First-principles data

Calculations on the complex formed by hafnium-site indium and a vacant oxygen site in monoclinic HfO2 (O site surrounded by 3 Hf atoms averaging 2.08 Å away, m_tot(q = 0) = 1 μB, m_tot(q = -1) = 0 μB) with HISS (remark: one charge is never the lowest (negative U)) yield a total mass-weighted distortion ΔQ (0/-1) of 6.98 amu^½ Å and a max. atomic displacement, 0/-1 of 0.62 Å.